First-principles data

Crystal	Symmetry	System	Method	Remark	Result
Ni2LaP2	#139	-	PET-MAD-S 1.6 (machine-learned potential)	doubtful: it relaxed to a cell whose proportions differ from the given one's by over 8%	lowest optical phonon at the zone centre (negative if imaginary) 112.8 cm⁻¹
BaSrOS	R3m	-	SevenNet-l3i5+D3(BJ) (machine-learned potential)	-	lowest optical phonon at the zone centre (negative if imaginary) 83.14 cm⁻¹
NaK5Se3	#189	-	SevenNet-l3i5 (machine-learned potential)	-	lowest optical phonon at the zone centre (negative if imaginary) -25.54 cm⁻¹
SiGe	#186	-	PET-OMat-S (machine-learned potential)	-	lowest optical phonon at the zone centre (negative if imaginary) 53.96 cm⁻¹
Nb3ZrSi2Ge2	#25	-	PET-OMat-S (machine-learned potential)	doubtful: it relaxed to a cell whose proportions differ from the given one's by over 8%	lowest optical phonon at the zone centre (negative if imaginary) 57.04 cm⁻¹
B2NP	R3m	-	LDA	-	lowest optical phonon at the zone centre (negative if imaginary) 293.2 cm⁻¹
NaLaHf2Se6	Amm2	-	MACE-MPA-0 (machine-learned potential)	-	lowest optical phonon at the zone centre (negative if imaginary) -45.09 cm⁻¹
Mg2SSe	P-4m2	-	PET-OMAD-S (machine-learned potential)	-	lowest optical phonon at the zone centre (negative if imaginary) 87.63 cm⁻¹
CuPt-ordered GaInSb2	#160	-	GGA-PBEsol	-	lowest optical phonon at the zone centre (negative if imaginary) 34.25 cm⁻¹
CdSn4S5	#119	-	GGA-PBEsol	-	lowest optical phonon at the zone centre (negative if imaginary) -83.36 cm⁻¹
TiZrHfO6	#156	-	MACE-MPA-0 (machine-learned potential)	-	lowest optical phonon at the zone centre (negative if imaginary) -90.15 cm⁻¹
L10 CuNi	-	+4.5% equibiaxial strain in (100), other strain components zero	EAM (force field)	-	lowest optical phonon at the zone centre (negative if imaginary) 145.4 cm⁻¹
MoGeHf	I4mm	-	MACE-MPA-0 (machine-learned potential)	-	lowest optical phonon at the zone centre (negative if imaginary) 115.4 cm⁻¹
Ga3LaB4O12	#155	-	SevenNet-l3i5 (machine-learned potential)	-	lowest optical phonon at the zone centre (negative if imaginary) 31.08 cm⁻¹
NbV2C3	#164	-	MACE-MPA-0 (machine-learned potential)	-	lowest optical phonon at the zone centre (negative if imaginary) 153.6 cm⁻¹
Li2Sb2O3Te3	#146	-	MACE-MPA-0 (machine-learned potential)	-	lowest optical phonon at the zone centre (negative if imaginary) -48.86 cm⁻¹
NbTiN2	#187	-	SevenNet-l3i5 (machine-learned potential)	-	lowest optical phonon at the zone centre (negative if imaginary) 156.6 cm⁻¹
Ga3AlN4	P-43m	+1% uniaxial strain along [111]	GGA-PBE	-	lowest optical phonon at the zone centre (negative if imaginary) 185.4 cm⁻¹; mean electronic relative permittivity 5.643; long-wavelength refractive index (mean over directions) 2.375; birefringence (extraordinary less ordinary index) 0.017
Co2Hf	#227	P = 12 GPa	GGA-PBE	-	lowest optical phonon at the zone centre (negative if imaginary) 107.8 cm⁻¹
GaYN2	#141	-	GGA-PBE	-	lowest optical phonon at the zone centre (negative if imaginary) -238.9 cm⁻¹
ZnO	P42/mnm	-	GGA-PBE	-	lowest optical phonon at the zone centre (negative if imaginary) 45.24 cm⁻¹
SnGe2SiO8	C2	-	SevenNet-0 (machine-learned potential)	-	lowest optical phonon at the zone centre (negative if imaginary) 67.76 cm⁻¹
hafnium mononitride	#194	P = 15 GPa	PET-OMAD-S (machine-learned potential)	-	lowest optical phonon at the zone centre (negative if imaginary) 136.4 cm⁻¹
SnGeSi8	R3m	-	PET-OMAD-S (machine-learned potential)	-	lowest optical phonon at the zone centre (negative if imaginary) 43.91 cm⁻¹